Calculated properties

Q: What does DFT-HSE06 give for two H on one O site, (2H)_O, in amorphous InGaZnO4 with a low density of 5.53 g/cm³ (Fermi level at the conduction band minimum, against ½O2 and ½H2) (remark: a learned potential made the glass; not checked against measurements)?
A: The standard deviation of the defect formation energy across sites (q = +2) is 0.41 eV and the standard deviation of the defect formation energy across sites (q = 0) is 0.44 eV.